[HSE06] Ni2Se3 (space group R-3c): density of states N(E) averaged over approximately EF ± 0.4 eV = 0.431 states/eV per atom
[optB88-vdW] bcc tungsten, Y_{W}, 1-in-32 replacement: density of states N(E) averaged over approximately EF ± 0.4 eV = 0.453 states/eV per atom
[r2SCAN] Ba3Mg4La (space group P4/mmm), Ca_{La}, 1-in-4 replacement: density of states N(E) averaged over approximately EF ± 0.4 eV = 0.937 states/eV per atom
[r2SCAN+D3(BJ)-ATM+SOC] V3W2Al (space group P4/mmm) (remark: doubtful: the average over energy may be far from the value at the Fermi level itself, and can even change the other way): density of states N(E) averaged over approximately EF ± 0.4 eV = 0.768 states/eV per atom
[EV93] Ca3YAl8 (space group P3m1), Na_{Ca} (next to 12 Al and 4 Ca), 1-in-9 replacement: density of states N(E) averaged over approximately EF ± 0.4 eV = 0.500 states/eV per atom
[LAK] NaCl-type indium arsenide: density of states N(E) averaged over approximately EF ± 0.4 eV = 0.510 states/eV per atom
[PBEsol] Bi3Te2Se2 (space group C2/m), Br substituting for Se, 16.7% Br: density of states N(E) averaged over approximately EF ± 0.4 eV = 0.407 states/eV per atom
[HSE06] thorium disilicide (space group P6/mmm), Si_{i}^0, 24 atoms per supercell: density of states N(E) averaged over approximately EF ± 0.4 eV = 0.477 states/eV per atom